Computed values

1. GaInBa2O4F2 in I4/mmm, tetragonal: GGA-PBE mean electron effective mass 0.27 m_e
2. germanium diselenide in Pa-3, cubic: r²SCAN density of states within about 0.4 eV of the Fermi level 0.127 states/eV per atom
3. ordered Hf0.5Zr0.5N in P4/mmm, tetragonal, -0.5% [110] uniaxial strain: GGA-PBE mean transverse strain 0.088 %
4. Al3YN4 in Pm-3m, cubic: r²SCAN bulk modulus 219 GPa
5. Sn6SiO8 in P63mc, hexagonal: HSE06@PBE calculated smallest direct gap 2.611 eV
6. Pt3FeNi4 in I4/mmm, tetragonal: r²SCAN net magnetic moment 0.94 μB/atom
7. NiPd in Pmmn, orthorhombic: GGA-PBEsol net magnetic moment 0.52 μB/atom
8. SbFeSe3 in R3c: LDA+U largest spin moment on one atom 3.582 μB
9. NiLaBN in P4/nmm, tetragonal, +3% (100) biaxial strain, out-of-plane dimension fixed: GGA-PBE mean distance to the nearest neighbour 1.930 Å, shortest distance from La to its first shell of neighbours 2.628 Å, longest distance from La to its first shell of neighbours 3.157 Å
10. Ge2SbScSe5 in P3m1, trigonal: GW (G0W0@PBE) calculated smallest direct gap 0.921 eV
11. ordered TiS0.5Se1.5 in P-3m1, trigonal, ordered P-3m1 structure with 25% unlike-atom pairs: LDA density of states within about 0.4 eV of the Fermi level 0.331 states/eV per atom
12. 6H-silicon carbide: TPSS formation energy -0.37 eV/atom; vs experimental value: formation enthalpy -65.2 kJ/mol (6H, 298 K)